When trigonal iron gallium boride Fe$_6$Ga$_2$B (P$\bar{3}$m1, trigonal) is calculated with r2SCAN meta-GGA, the shear elastic modulus is 52 GPa and the elastic modulus (E) is 141 GPa.
We ran r2SCAN meta-GGA on perovskite CaCsH$_3$ and found that its shear elastic modulus is 21 GPa and its elastic modulus (E) is 49 GPa.
We ran r2SCAN meta-GGA on trigonal uranium copper arsenide UCu$_2$As$_2$ (P$\bar{3}$m1, trigonal) and found that its shear elastic modulus is 36 GPa and its elastic modulus (E) is 97 GPa.
When monoclinic HfNb$_6$Mo$_2$ intermetallic (C2/m, monoclinic) is calculated with r2SCAN meta-GGA, the shear elastic modulus is 38 GPa and the elastic modulus (E) is 107 GPa.
When beta-AgGaO$_2$ is calculated with r²SCAN+rVV10, the shear elastic modulus is 15 GPa and the elastic modulus (E) is 42 GPa.
When LaGaTe2 (P21/m) is calculated with r²SCAN+rVV10, the shear elastic modulus is 33 GPa and the elastic modulus (E) is 81 GPa.
When TmFe4B (P6/mmm) is calculated with r2SCAN meta-GGA, the shear elastic modulus is 93 GPa and the elastic modulus (E) is 232 GPa.
When tetragonal rubidium sodium sulfide RbNaS (P4/nmm, tetragonal) is calculated with r²SCAN+rVV10, the shear elastic modulus is 13 GPa and the elastic modulus (E) is 34 GPa.
When tetragonal Ag$_2$CdGeTe$_4$ (I$\bar{4}$, tetragonal) is calculated with r2SCAN meta-GGA, the shear elastic modulus is 14 GPa and the elastic modulus (E) is 38 GPa.
When monoclinic lanthanum titanium nitride La$_2$TiN$_3$ (C2/c, monoclinic) is calculated with r2SCAN meta-GGA, the shear elastic modulus is 59 GPa and the elastic modulus (E) is 154 GPa.
When Fe3Pd13 (Amm2) is calculated with r2SCAN meta-GGA, the shear elastic modulus is 61 GPa and the elastic modulus (E) is 164 GPa.
We ran r2SCAN meta-GGA on orthorhombic LiN$_3$Si$_2$ (Cmc2$_1$, orthorhombic) and found that its shear elastic modulus is 132 GPa and its elastic modulus (E) is 314 GPa.
We ran r2SCAN meta-GGA on chalcopyrite GeSb$_2$Zn and found that its shear elastic modulus is 32 GPa and its elastic modulus (E) is 79.9 GPa.
We ran r2SCAN meta-GGA on tetragonal platinum silicide Pt$_4$Si (P4/nmm, tetragonal) and found that its shear elastic modulus is 72 GPa and its elastic modulus (E) is 198 GPa.
When orthorhombic gallium tin oxide Ga$_4$SnO$_7$ (Pmn2$_1$, orthorhombic) is calculated with r2SCAN meta-GGA, the shear elastic modulus is 26 GPa and the elastic modulus (E) is 64 GPa.
When rhombohedral barium bismuth iridium oxide Ba$_2$BiIrO$_6$ (R$\bar{3}$, rhombohedral) is calculated with r2SCAN meta-GGA, the shear elastic modulus is 42 GPa and the elastic modulus (E) is 115 GPa.